## spinel Al2CdSe4
DFT-PBEsol results
reciprocal of the direction-averaged inverse hole effective mass: 0.528 mₑ

## CaO6SnSrTi in Pmmm, No. 47
rigid-ion Morse (force field) results
lowest optical-branch frequency at the BZ center (negative for an imaginary mode): -128.7 1/cm

## Ga5InN6 in Cm, No. 8, under biaxial strain of +2% in the (001) plane
PET-OMat-S (machine-learned potential) results
volume per atom: 12.8 Å³ per atom

## α-Ga4GeO8, pressurized to 3 GPa
BLYP results
CBM effective mass: 0.23 mₑ

## C2Ge2Si3Zr in R3m, No. 160, pressurized to 16 GPa
DFT-PBE results
electronic DOS in a window of about ±0.2 eV centered on the Fermi energy: 0.323 states/eV per atom

## Al2NP in P3m1
DFT (LDA) results
remark: without LO-TO splitting
highest-frequency Γ mode without LO–TO splitting: 660 1/cm

## 3C-CGe, under biaxial strain of +2% in the (001) plane
DFT-PBEsol results
volume per atom: 12.2 Å³ per atom

## chalcopyrite P2SnZn, [001] axis strained uniaxially by +1.5%
PBE0@PBE results
computed smallest valence-to-conduction band gap at the same k-point: 2.226 eV
expt.: P2SnZn (chalcopyrite, I-42d): band gap = 1.45 eV (300 K, direct, undoped)

## C2MoSi in P3m1, No. 156
DFT (LDA) results
remark: doubtful: it includes the strain energy of another functional's geometry
formation energy from the elements: 0.26 eV per atom

## Ge9Sn2Si in Cm, +0.75% uniaxial strain along [001]
SevenNet-l3i5 (machine-learned potential) results
volume per atom: 25.2 Å³ per atom

## Al5Cu in Pmmn, No. 59, pressurized to 1.5 GPa
PET-MAD-S 1.6 (machine-learned potential) results
volume per atom: 14.9 Å³ per atom

## O6PbSnSrTi in P4/mmm, No. 123
vdW-DF-C09 results
volume per atom: 12.9 Å³ per atom

## AlN2Sb in Cm, No. 8
HSE06@PBE results
computed bandgap energy: 1.91 eV

## AlN5Ti4 in C2/m, No. 12
MACE-MPA-0 (machine-learned potential) results
modulus of rigidity (Hill average): 153.9 GPa
Young's modulus E in the Hill approximation: 382.6 GPa
Voigt-Reuss-Hill Poisson ratio ν_VRH: 0.243
longitudinal sound speed in the polycrystalline material: 9.432 km s⁻¹
isotropic aggregate V_S: 5.499 km s⁻¹
Debye temperature Θ_D from the average sound velocity: 860.2 K

## AsLi3 in P6/mmm, No. 191
HSE06@PBE results
computed smallest valence-to-conduction band gap at the same k-point: 1.811 eV

## AlGa2InO6 in Cm, No. 8, under uniaxial strain of +2% in the [001] direction, other dimensions fixed
DFT-PBE results
reciprocal of the direction-averaged inverse hole effective mass: 3.123 mₑ
strain energy: 3.786 meV/atom
uniaxial stress (tension positive): 5.615 GPa